DFT results

formula	symmetry	case	method	remark	result
gas-phase reaction between AlH(CH3)2 and OH yielding Al(CH3)2 and H2O by abstraction	-	-	ωB97M-V//ωB97X-D3(BJ)	-	Eckart tunnelling factor κ at 100 °C for the highest TS 1; Eckart tunnelling factor κ at 200 °C for the highest TS 1; Eckart tunnelling factor κ at 300 °C for the highest TS 1; Eckart tunnelling factor κ at 400 °C for the highest TS 1
BaTl2	P6_3/mmc, No. 194	-	r2SCAN	-	lattice parameter along the a axis 5.292 angstrom; unit-cell parameter c 8.565 angstrom
hcp Ru (11-23)[1-100] symmetric tilt grain boundary containing P	-	X_Ru substitutional at the GB, distance to GB plane 1.2 Å, one X atom per 0.83 nm²	r2SCAN	this method missed its lab check	segregation energy relative to a substitutional site in bulk Ru (negative = favorable segregation) -1.66 eV
gas-phase reaction Ni(C2Me2)(CO)3 → Ni(C2Me2)(CO)2 + CO	-	C2Me2: 2-butyne	r2SCAN-D4//PBE0-D3(BJ)	this method missed its lab check	BDE_298 63.9 kJ/mol
adlayer of Cp on Si-terminated C49-TiSi2(021) (axes a < c < b)	-	slab area 1.9 × 10⁻¹⁴ cm² per cell	rev-vdW-DF2	-	work function Φ at 5.3 nm⁻² 4.12 eV; average QTAIM (Bader) charge per adsorbate at 5.3 nm⁻² -0.96 e
(100)-cut slab of B1-MgO (Fm-3m) with 5 cationic layers and vacuum on both sides	-	clean surface	r2SCAN+rVV10	not checked against measurements	mean d(M–O_5c) at the surface 2.10 angstrom; average Bader charge of 5-fold coordinated surface O -1.68 e
a-HfO2-coated a-Al2O3	-	O atom (bonded to 3 Al at 1.75 to 1.99 Å; 1.8 Å into the amorphous Al2O3 from the interface) in a stack	HSE06 ΔSCF	atoms' shifts narrowly missed their lab check; one small model of the interface; the band offset between the layers probably has the wrong sign	O 1s BE shift (reference: mean peak position inside the amorphous HfO2 film) 0.96 eV
H/Si(001)-(2×1), H-covered everywhere but the reaction site	-	reaction SiHCl* → Si* + HCl(g) (elimination from an adsorbed fragment; the group's Cl leaves with one of its own H atoms) bridging neighbouring atoms of two dimers in one row (Si and Si), slab model with a 2.36 nm² lateral cell	RPBE//r2SCAN+rVV10	not checked against measurements; the reference surface relaxed to a lower form	reaction barrier 2.27 eV; reverse barrier height with respect to the products in their adsorbed state 0.43 eV